## SnAuNa2 (F-43m, no. 216)
DFT-LDA results
volume: 19.9 Å³ per atom

## Al2GaScN4 (R3m, no. 160)
DFT (PBEsol) results
bulk modulus: 239 GPa